DFT results

dissociative attachment process e + NHBr → H⁻ + NBr in the gas phase / PBE0-D3(BJ)//ωB97X-D3(BJ) (remark: not checked against measurements) / thermodynamic threshold (T = 0 K): 2.76 eV
gas-phase ion-pair dissociation e⁻ + WF5 → WF4⁺ + F⁻ + e⁻ / B2GP-PLYP-D3(BJ)//ωB97X-D3(BJ) (remark: not checked against measurements) / thermodynamic threshold (T = 0 K): 10.24 eV
gas-phase ion-pair dissociation e⁻ + MnOF → MnO⁺ + F⁻ + e⁻ / PBE0-D3(BJ)//ωB97X-D3(BJ) (remark: not checked against measurements) / thermodynamic threshold (T = 0 K): 10.13 eV
the gas-phase dissociative ionization e⁻ + LaCl3(PH3) → LaCl2(PH3) + Cl⁺ + 2 e⁻ / ωB97M-V//ωB97X-D3(BJ) (remark: not checked against measurements) / thermodynamic threshold (T = 0 K): 18.51 eV